Computed values

| Compound | Symmetry | System | Theory | Result |
|---|---|---|---|---|
| rhombohedral VTlF2 | No. 166 | (11-20) surface, 9.8-Å-thick slab | PBEsol+DMFT | maximum long-time d-shell magnetic moment in the paramagnetic phase 2.984 μ_B; maximum instantaneous local moment of a d shell 3.015 μ_B |
| tetragonal Mn3Co4Al | No. 139 | neutral cobalt-on-aluminum antisite defect, calculated in a cell of 32 atoms | PBEsol+DMFT | maximum long-time d-shell magnetic moment in the paramagnetic phase 3.265 μ_B; maximum instantaneous local moment of a d shell 3.482 μ_B |
| tetragonal Mn7InN2 | No. 123 | - | PBEsol+DMFT | maximum long-time d-shell magnetic moment in the paramagnetic phase 3.892 μ_B; maximum instantaneous local moment of a d shell 3.986 μ_B |
| tetragonal NbAu4 | No. 139 | (001) surface, 10.2-Å-thick slab | PBEsol+DMFT | maximum long-time d-shell magnetic moment in the paramagnetic phase 0.113 μ_B; maximum instantaneous local moment of a d shell 1.764 μ_B; quasiparticle mass enhancement 1.087 |
| tetragonal CoAl5 | No. 140 | - | PBEsol+DMFT | maximum long-time d-shell magnetic moment in the paramagnetic phase 0.035 μ_B; maximum instantaneous local moment of a d shell 1.320 μ_B |
| YCr2O6 | P-31m | - | PBEsol+DMFT | maximum long-time d-shell magnetic moment in the paramagnetic phase 1.346 μ_B; maximum instantaneous local moment of a d shell 2.057 μ_B; quasiparticle mass enhancement 2.720 |
| HfZrMoO6 | Cm | - | PBEsol+DMFT | maximum long-time d-shell magnetic moment in the paramagnetic phase 1.759 μ_B; maximum instantaneous local moment of a d shell 2.170 μ_B |
| C15 TiCo2 | - | titanium-site germanium, substitution level 1/8 | PBEsol+DMFT | maximum long-time d-shell magnetic moment in the paramagnetic phase 0.306 μ_B; maximum instantaneous local moment of a d shell 1.634 μ_B |
| tetragonal MnCu4ZnAl2 | No. 123 | - | PBEsol+DMFT | maximum long-time d-shell magnetic moment in the paramagnetic phase 3.054 μ_B; maximum instantaneous local moment of a d shell 3.287 μ_B |
| W2Mo2Co | Cm | (010) surface, 6.3 Å film | PBEsol+DMFT | maximum long-time d-shell magnetic moment in the paramagnetic phase 0.733 μ_B; maximum instantaneous local moment of a d shell 1.823 μ_B; quasiparticle mass enhancement 1.528 |
| monoclinic CaRuBi2O8 | No. 10 | - | PBEsol+DMFT | maximum long-time d-shell magnetic moment in the paramagnetic phase 1.409 μ_B; maximum instantaneous local moment of a d shell 2.068 μ_B |
| rhombohedral V6Nb | No. 148 | - | PBEsol+DMFT | maximum long-time d-shell magnetic moment in the paramagnetic phase 0.326 μ_B; maximum instantaneous local moment of a d shell 1.925 μ_B; quasiparticle mass enhancement 1.323 |
| orthorhombic V2NbMoS8 | No. 44 | vanadium-site hafnium, substitution level 1/4 | PBEsol+DMFT | maximum long-time d-shell magnetic moment in the paramagnetic phase 0.727 μ_B; maximum instantaneous local moment of a d shell 1.869 μ_B |
| rhombohedral VMo2CrO6 | No. 146 | - | PBEsol+DMFT | maximum long-time d-shell magnetic moment in the paramagnetic phase 0.414 μ_B; maximum instantaneous local moment of a d shell 1.838 μ_B |
| tetragonal MnNi2 | No. 141 | (001) surface, 10.8-Å-thick slab | PBEsol+DMFT | maximum long-time d-shell magnetic moment in the paramagnetic phase 3.886 μ_B; maximum instantaneous local moment of a d shell 3.974 μ_B |
| tetragonal PdFeOTe | No. 129 | (100) surface, 7.7-Å-thick slab | PBEsol+DMFT | maximum long-time d-shell magnetic moment in the paramagnetic phase 3.360 μ_B; maximum instantaneous local moment of a d shell 3.457 μ_B |
| tetragonal NbIr8 | No. 139 | (110) surface, 5.8-Å-thick slab | PBEsol+DMFT | maximum long-time d-shell magnetic moment in the paramagnetic phase 0.028 μ_B; maximum instantaneous local moment of a d shell 1.680 μ_B; quasiparticle mass enhancement 1.004 |
| tetragonal manganese mononitride | No. 87 | (110) surface, 15.8-Å-thick slab | PBEsol+DMFT | maximum long-time d-shell magnetic moment in the paramagnetic phase 0.997 μ_B; maximum instantaneous local moment of a d shell 2.243 μ_B; quasiparticle mass enhancement 1.788 |
| tetragonal Fe2CoB2 | No. 127 | - | PBEsol+DMFT | maximum long-time d-shell magnetic moment in the paramagnetic phase 0.882 μ_B; maximum instantaneous local moment of a d shell 1.896 μ_B; quasiparticle mass enhancement 2.306 |
| rhombohedral RuNi2Cu | No. 160 | (11-20) surface, 6.4-Å-thick slab | PBEsol+DMFT | maximum long-time d-shell magnetic moment in the paramagnetic phase 0.574 μ_B; maximum instantaneous local moment of a d shell 1.687 μ_B; quasiparticle mass enhancement 2.132 |
| hexagonal VSn2 | No. 180 | (0001) surface, 12.1-Å-thick slab | PBEsol+DMFT | maximum long-time d-shell magnetic moment in the paramagnetic phase 2.914 μ_B; maximum instantaneous local moment of a d shell 3.253 μ_B |
| MgMn2P2O8F2 | P1 | neutral P vacancy (site 2 of 2), 30-atom cell | PBEsol+DMFT | maximum long-time d-shell magnetic moment in the paramagnetic phase 3.948 μ_B; maximum instantaneous local moment of a d shell 4.034 μ_B |
| hexagonal Sc2Co3Ga | No. 194 | (10-10) surface, 8.6-Å-thick slab | PBEsol+DMFT | maximum long-time d-shell magnetic moment in the paramagnetic phase 0.722 μ_B; maximum instantaneous local moment of a d shell 1.523 μ_B; quasiparticle mass enhancement 1.829 |
| tetragonal Y3Co2Zn | No. 123 | (110) surface, 7.1-Å-thick slab | PBEsol+DMFT | maximum long-time d-shell magnetic moment in the paramagnetic phase 0.296 μ_B; maximum instantaneous local moment of a d shell 1.473 μ_B; quasiparticle mass enhancement 1.248 |